When Ti substituting for Ge in hexagonal GeO2 (charge +1, spin 1/2, about C1 symmetry, nucleus: Ge with 4 O at 1.73 to 1.76 Å, 4.22 Å from the atom with the most spin) is calculated with r2SCAN on HSE06 geometries (remark: a lower, rearranged state exists), the quadrupole coupling eQVzz/h of ⁷³Ge is -17.6 MHz and the net spin on the atom (in its Voronoi cell) is -0.001 electrons.

When Be on Si's site next to Ge on Si's site in 4H-SiC (space group P63mc) (4H polytype, charge -1, spin 1/2, on the hexagonal site of Si and the hexagonal site of Si, about C1 symmetry, nucleus: Ge with 4 C at 1.94 to 1.98 Å, part of the defect, 4.84 Å from the atom with the most spin) is calculated with DD-PBE0 on HSE06 geometries, the quadrupole coupling eQVzz/h of ⁷³Ge is 11.1 MHz and the net spin on the atom (in its Voronoi cell) is 0.012 electrons.

We ran DD-PBE0 on HSE06 geometries on a pair made of Ge substituting for Y and N substituting for O in cubic Y2O3 (charge -1, spin 1/2, on the Y site with 6 O at a mean 2.28 Å, about C1 symmetry, nucleus: Ge with 1 N at 1.82 Å and 2 O at 1.91 to 1.95 Å, part of the defect and with the most spin) (remark: this charge is never the stable one) and found that its quadrupole coupling eQVzz/h of ⁷³Ge is 65.8 MHz and its net spin on the atom (in its Voronoi cell) is 0.469 electrons.

We ran HSE06 on Ge on Si's site next to Hf on Si's site in beta-Si3N4 (space group P63/m) (charge -1, spin 1/2, about C1 symmetry, nucleus: Ge with 4 N at 1.79 to 1.83 Å, part of the defect, 3.33 Å from the atom with the most spin) (remark: this charge is never the stable one) and found that its quadrupole coupling eQVzz/h of ⁷³Ge is 21.1 MHz, its field-gradient asymmetry η is 0.72, its net spin on the atom (in its Voronoi cell) is 0.002 electrons, its net p spin on the atom (in its PAW sphere) is 0.001 electrons and its net d spin on the atom (in its PAW sphere) is 0.001 electrons.

When a pair made of Ge substituting for Al and S substituting for N in wurtzite AlN (charge +1, spin 1/2, about Cs symmetry, nucleus: Ge with 3 N at 1.90 to 1.91 Å and 1 S at 2.34 Å, part of the defect and with the most spin) is calculated with PBEsol on HSE06 geometries (remark: this charge is never the stable one), the quadrupole coupling eQVzz/h of ⁷³Ge is 9.78 MHz and the net spin on the atom (in its Voronoi cell) is 0.313 electrons.

We ran DD-PBE0 on HSE06 geometries on a pair made of C substituting for Al and Ge substituting for Al in α-Al2O3 (space group R-3c, No. 167) (charge -1, spin 1/2, about C3 symmetry, nucleus: Ge with 3 O at 1.89 Å and 1 C at 1.91 Å, part of the defect and with the most spin) (remark: this charge is never the stable one) and found that its quadrupole coupling eQVzz/h of ⁷³Ge is 132 MHz and its net spin on the atom (in its Voronoi cell) is 0.467 electrons.